| formula | symmetry | functional | dE_g/dP [meV/GPa] | computed ∂Eg/∂(ln V) [eV] | computed dE_g^dir/d ln V [eV] | d ln μ/d ln V of the magnetic moment μ | bulk modulus [GPa] |
|---|---|---|---|---|---|---|---|
| Cu1 Nb2 O9 Sr3 | C2/m, No. 12 | DFT (r2SCAN) | -31.7 | 4.41 | 4.54 | 0.09 | 139 |